- wurtzite indium(III) phosphide(11-20) surface, 6.2 Å thick: PBE+D4 (remark: doubtful: it includes the strain energy of another functional's geometry) surface energy γ 0.77 J m⁻² [measured: InP (F-43m): surface energy = 0.86 J/m² ((110) face, fracture surface energy)]
- NbSiC2(10-10) surface (P63mc, hexagonal), 13.7 Å thick: DFT-PBEsol (remark: doubtful: it includes the strain energy of another functional's geometry) surface energy γ 1.68 J m⁻²
- delafossite silver gallium oxide(11-20) surface (R-3m, rhombohedral), 9.0 Å thick: DFT (r2SCAN) surface energy γ 1.11 J m⁻²
- rubidium aluminate (RbAlO2) (Pna21, orthorhombic), (010) face, 11.9 Å thick: DFT-PBE surface energy γ 1.04 J m⁻²
- YFe2B2(100) surface (I4/mmm, tetragonal), 3.6 Å thick: DFT-PBE surface energy γ 2.18 J m⁻²
- Ni4As3Bi(100) surface (Imm2, orthorhombic), 3.7 Å thick: DFT-PBEsol surface energy γ 0.70 J m⁻²
- rutile SnO2 (P42/mnm), (110) surface, 10.1 Å film: rigid-ion Morse (force field) surface energy γ 1.94 J m⁻²
- PbTi3(0001) surface (P63/mmc, hexagonal), 9.4 Å thick: rSCAN (remark: doubtful: it includes the strain energy of another functional's geometry) surface energy γ 1.43 J m⁻²
- KAg3Se2(110) surface (C2/m, monoclinic), 12.7 Å thick: SCAN (remark: doubtful: it includes the strain energy of another functional's geometry) surface energy γ 0.30 J m⁻²
- Al2Cu(100) surface (C2/m, monoclinic), 6.7 Å thick: DFT (LDA) surface energy γ 1.09 J m⁻²
- cubic germanium monotelluride(100) surface, 6.0 Å thick: DFT-PBEsol (remark: doubtful: the cells may differ in a second way, such as a distortion that only some of them made, so their differences needn't come from the stated change) surface energy γ 0.19 J m⁻²
- hexagonal cadmium sulphide(10-10) surface, 14.6 Å thick: revPBE (remark: doubtful: it includes the strain energy of another functional's geometry) surface energy γ 0.33 J m⁻²
- W3Ge2Si4(010) surface (C2/m, monoclinic), 4.6 Å thick: MACE-MPA-0 (machine-learned potential) surface energy γ 1.61 J m⁻²
- ordered SnSe0.5Te0.5(11-20) surface (R-3m, rhombohedral), 8.6 Å thick: SevenNet-l3i5 (machine-learned potential) surface energy γ 0.18 J m⁻²
- In2AlAs2Sb(100) surface (Imm2, orthorhombic), 4.4 Å thick: PET-OMAD-S+D3(BJ) (machine-learned potential) surface energy γ 0.70 J m⁻²
- fluorite-type CoSi2 (Fm-3m), (111) surface, 6.2 Å film: DFT-PBE surface energy γ 1.37 J m⁻²